Computed values

Compound, Symmetry, System, Method, Remark, Result
WPd3, "I4/mmm, No. 139", "(100) slab, 7.7 Å film", GGA-PBEsol, -, mean density of states in a window of roughly ±0.2 eV centred on EF 0.767 states/eV per atom
Ta2Nb5, "R-3m, No. 166", "(10-11) slab, 7.9 Å film", HSE12s, -, mean density of states in a window of roughly ±0.2 eV centred on EF 0.985 states/eV per atom
MgZrAg, "P4/nmm, No. 129", "(101) slab, 12.6 Å film", HSE12, -, mean density of states in a window of roughly ±0.2 eV centred on EF 0.362 states/eV per atom
Pd5Au2Sb, "I4/mmm, No. 139", -, HSE06, -, mean density of states in a window of roughly ±0.2 eV centred on EF 0.319 states/eV per atom
Hf5Ru4Co, "P4/mmm, No. 123", "(110) slab, 9.1 Å film", r2SCAN+rVV10, -, mean density of states in a window of roughly ±0.2 eV centred on EF 0.512 states/eV per atom
Mn2CoSn, F-43m, "(110) surface, 8.4 Å film", GGA-PBEsol, "doubtful: the cells may be in different spin or electronic states, so their differences needn't come from the stated change", mean density of states in a window of roughly ±0.2 eV centred on EF 0.728 states/eV per atom; DOS spin polarization near EF -18.16 %; max. atomic spin moment ms 3.740 μ_B
Sr3Ca5, "R-3m, No. 166", "(11-20) slab, 6.0 Å film", r²SCAN, doubtful, mean density of states in a window of roughly ±0.2 eV centred on EF 1.684 states/eV per atom
BaYPt2P2, "P-3m1, No. 164", "(11-20) slab, 6.2 Å film", WC, -, mean density of states in a window of roughly ±0.2 eV centred on EF 0.778 states/eV per atom
PdTl2, "I4/mcm, No. 140", "(101) slab, 6.5 Å film", r2SCAN+SOC, -, mean density of states in a window of roughly ±0.2 eV centred on EF 0.467 states/eV per atom
SrMgAg, -, "slab model of the (100) surface, about 8 Å thick (on the ordered crystal's own axes)", r²SCAN, doubtful, mean density of states in a window of roughly ±0.2 eV centred on EF 0.612 states/eV per atom
Mo2GaB, "P63/mmc, No. 194", "(11-20) slab, 6.2 Å film", r²SCAN, -, mean density of states in a window of roughly ±0.2 eV centred on EF 0.781 states/eV per atom
BaAgSb, -, "slab model of the (100) surface, about 7 Å thick (on the ordered crystal's own axes), with Li for the outermost Ag", r²SCAN, -, mean density of states in a window of roughly ±0.2 eV centred on EF 0.425 states/eV per atom